compound, space group, system, method, result
L12 Pd3Au, Pm-3m, -2% biaxial strain in the (110) plane, RPBE, density of states within about 0.2 eV of the Fermi energy 1.267 states/eV per atom
CuAuGe2, Pmn21, -, DFT (PBEsol), density of states within about 0.2 eV of the Fermi energy 0.316 states/eV per atom
trigonal MoReSTe3, "P3m1, #156", -, revPBE, density of states within about 0.2 eV of the Fermi energy 0.524 states/eV per atom
AuTlAsCl, P3m1, -, rev-vdW-DF2, density of states within about 0.2 eV of the Fermi energy 0.556 states/eV per atom; mean Fermi velocity ⟨v_F⟩ 3.054 10⁵ m/s